Q: What does PBE0-D3(BJ)/SMD//B3LYP-D4 with no outer waters and a literature proton hydration energy give for the aqueous equilibrium [Cu(CH2N5)2(H2O)3] ⇌ [Cu(CH2N5)2(OH)(H2O)2]⁻ + H⁺ (ligand, in any protonation state: 5-aminotetrazolate) (remark: the same calculation in ωB97M-V/SMD missed its lab check; the method's mean absolute error on like measurements is 4.1 log units)?
A: The pK_a at 25 °C is 9.1.

Q: What does r2SCAN-D4/SMD//B3LYP-D4 with 12 explicit outer waters give for the dissociation of [Ba(C<sub>2</sub>H<sub>4</sub>NO<sub>2</sub>)(H<sub>2</sub>O)<sub>8</sub>]⁺ into [Ba(C<sub>2</sub>H<sub>4</sub>NO<sub>2</sub>)(OH)(H<sub>2</sub>O)<sub>6</sub>], H<sub>2</sub>O and H⁺ in water (ligand, in any protonation state: glycinate) (remark: the same calculation in ωB97M-V/SMD missed its lab check; the method's mean absolute error on like measurements is 2.6 log units)?
A: The pK_a at 25 °C is 12.8.

Q: What does ωB97M-V/C-PCM//B3LYP-D4 with no outer waters and a literature proton hydration energy give for the aqueous equilibrium [Co(C4H5O6)(H2O)4]²⁺ ⇌ [Co(C4H4O6)(H2O)4]⁺ + H⁺ (ligand, in any protonation state: L-tartrate) (remark: the same calculation in ωB97M-V/SMD missed its lab check)?
A: The pK_a at 25 °C is -15.7.

Q: What does r2SCAN-D4/SMD//B3LYP-D4 with 12 explicit outer waters give for the loss of H⁺ from [Cr(C<sub>3</sub>H<sub>3</sub>O<sub>4</sub>)(H<sub>2</sub>O)<sub>4</sub>]²⁺ to form [Cr(C<sub>3</sub>H<sub>2</sub>O<sub>4</sub>)(H<sub>2</sub>O)<sub>4</sub>]⁺ in aqueous solution (ligand, in any protonation state: malonate) (remark: the same calculation in ωB97M-V/SMD missed its lab check; the method's mean absolute error on like measurements is 2.6 log units)?
A: The pK_a at 25 °C is -2.6.

Task: estimate the r2SCAN-D4/SMD//B3LYP-D4 with no outer waters and a literature proton hydration energy result for the loss of H⁺ from [TiCl(H<sub>2</sub>O)<sub>5</sub>]²⁺ to form [TiCl(OH)(H<sub>2</sub>O)<sub>4</sub>]⁺ in aqueous solution (remark: the same calculation in ωB97M-V/SMD missed its lab check; the method's mean absolute error on like measurements is 4.0 log units).
Answer: pK_a at 25 °C -3.1

Q: What does r2SCAN-D4/SMD//B3LYP-D4 with 12 explicit outer waters give for the aqueous equilibrium [Ce(C2HO4)(H2O)8]³⁺ ⇌ [Ce(C2O4)(H2O)6]²⁺ + 2 H2O + H⁺ (ligand, in any protonation state: oxalate) (remark: the same calculation in ωB97M-V/SMD missed its lab check; the method's mean absolute error on like measurements is 2.6 log units)?
A: The pK_a at 25 °C is -9.2.

Q: What does LC-ωPBE-D3(BJ)/SMD//B3LYP-D4 with no outer waters and a literature proton hydration energy give for the aqueous acid–base equilibrium [Ti(C<sub>6</sub>H<sub>4</sub>O<sub>2</sub>)<sub>2</sub>(H<sub>2</sub>O)<sub>2</sub>] ⇌ H⁺ + [Ti(C<sub>6</sub>H<sub>4</sub>O<sub>2</sub>)<sub>2</sub>(OH)(H<sub>2</sub>O)]⁻ (ligand, in any protonation state: catecholate) (remark: the same calculation in ωB97M-V/SMD missed its lab check; the method's mean absolute error on like measurements is 4.1 log units)?
A: The pK_a at 25 °C is 2.3.

Q: What does DLPNO-CCSD(T)/CBS//B3LYP-D4 plus ωB97M-V/SMD solvation with no outer waters and a literature proton hydration energy give for the loss of H⁺ from [Pt(C<sub>2</sub>H<sub>8</sub>N<sub>2</sub>)(H<sub>2</sub>O)<sub>2</sub>]²⁺ to form [Pt(C<sub>2</sub>H<sub>8</sub>N<sub>2</sub>)(OH)(H<sub>2</sub>O)]⁺ in aqueous solution (ligand, in any protonation state: ethylenediamine) (remark: the same calculation in ωB97M-V/SMD missed its lab check; the method's mean absolute error on like measurements is 4.4 log units)?
A: The pK_a at 25 °C is 2.9.

Task: estimate the ωB97M-V/C-PCM//B3LYP-D4 with no outer waters and a literature proton hydration energy result for the reaction [B(H<sub>3</sub>SiO<sub>4</sub>)(OH)<sub>2</sub>] + H<sub>2</sub>O ⇌ [B(H<sub>3</sub>SiO<sub>4</sub>)(OH)<sub>3</sub>]⁻ + H⁺ in aqueous solution (ligand, in any protonation state: silicate) (remark: the same calculation in ωB97M-V/SMD missed its lab check).
Answer: pK_a at 25 °C 10.6

Task: estimate the PBE0-D3(BJ)/SMD//B3LYP-D4 with no outer waters and a literature proton hydration energy result for the reaction [Co(C<sub>2</sub>O<sub>4</sub>)(H<sub>2</sub>O)<sub>4</sub>]⁺(aq) ⇌ [Co(C<sub>2</sub>O<sub>4</sub>)(OH)(H<sub>2</sub>O)<sub>3</sub>](aq) + H⁺(aq) (ligand, in any protonation state: oxalate) (remark: the same calculation in ωB97M-V/SMD missed its lab check; the method's mean absolute error on like measurements is 4.1 log units).
Answer: pK_a at 25 °C 0.8

Q: What does ωB97M-V/C-PCM//B3LYP-D4 with no outer waters and a literature proton hydration energy give for the aqueous equilibrium [Sr(C6H4O2)(H2O)6] + H2O ⇌ [Sr(C6H4O2)(OH)(H2O)6]⁻ + H⁺ (ligand, in any protonation state: catecholate) (remark: the same calculation in ωB97M-V/SMD missed its lab check)?
A: The pK_a at 25 °C is 16.4.

Task: estimate the DLPNO-CCSD(T)/CBS//B3LYP-D4 plus ωB97M-V/SMD solvation with no outer waters and a literature proton hydration energy result for the aqueous equilibrium [Hf(C<sub>2</sub>H<sub>3</sub>O<sub>2</sub>)(OH)(H<sub>2</sub>O)<sub>4</sub>]²⁺ + H<sub>2</sub>O ⇌ [Hf(C<sub>2</sub>H<sub>3</sub>O<sub>2</sub>)(OH)<sub>2</sub>(H<sub>2</sub>O)<sub>4</sub>]⁺ + H⁺ (ligand, in any protonation state: acetate) (remark: the same calculation in ωB97M-V/SMD missed its lab check; the method's mean absolute error on like measurements is 4.4 log units).
Answer: pK_a at 25 °C 3.0